Calculations on tetragonal InGe [P4/mmm, #123] with HSE06 yield a computed band gap of 0.00 eV.
With PBEsol, we obtain for tetragonal Al$_{3}$CuFe$_{2}$ [P4/mmm, #123] (+1.5% uniaxial strain along [110]) a computed band gap of 0.00 eV.
Calculations on hexagonal GaNi$_{4}$As$_{3}$ [P-6m2, #187] with HSE12s+SOC yield a computed band gap of 0.00 eV.
Calculations on orthorhombic CdPt$_{3}$ [Cmmm, #65] with HSE06 yield a computed band gap of 0.00 eV.